Calculated properties

compound & space group & functional & result & observed \\
\hline
C₅H₅AuClOP & No. 43 & r2SCAN+rVV10 & mean Bader basin volume (Au) 27.1 Å³; mean Bader basin volume (H) 5.2 Å³; mean Bader basin volume (C) 11.7 Å³; mean Bader basin volume (P) 14.1 Å³; mean Bader basin volume (O) 16.2 Å³; mean Bader basin volume (Cl) 29.9 Å³ & - \\
KNa₂AsBr₆ & No. 146 & r2SCAN+rVV10 & mean Bader basin volume (K) 21.6 Å³; mean Bader basin volume (Na) 9.6 Å³; mean Bader basin volume (As) 16.1 Å³; mean Bader basin volume (Br) 41.0 Å³ & - \\
LaCu₄Sb₃ & No. 123 & r2SCAN & volume 21 Å³/atom & - \\
La₂Ir₂CuSi₃ & No. 38 & r2SCAN & states at Fermi level with spin-orbit coupling 0.46 per eV per atom; cohesive energy with spin-orbit coupling 5.74 eV/atom & - \\
Sm₂Si₂O₇ & No. 14 & r2SCAN & shear modulus 55.0 GPa; Young's modulus 142 GPa; Poisson ratio 0.29; density 5.89 g/cm³; hydrostatic bulk modulus 111 GPa; universal anisotropy index 1.5 & density 5.2 g/cm³ (monoclinic) \\
Pd₈GaBi₂ & No. 12 & r2SCAN & absorption of a small sphere in water (400 to 700 nm) 19 μm²/μm³; absorption of a small sphere in water (700 to 1350 nm) 4.4 μm²/μm³ & - \\
TiIr & No. 63 & r2SCAN & resistivity times mean free path along worst axis 20.6 ×10⁻¹⁶ Ω m² & - \\
Zr₂TiAgN & No. 123 & r2SCAN & unscreened plasma energy of free electrons 3.24 eV; least unscreened plasma energy over polarisations 2.72 eV; lowest plasmon 13.23 eV; sunlight absorbed by an opaque piece 47 %; daylight through a 10 nm film 26 %; width of hyperbolic range 0.00 eV & - \\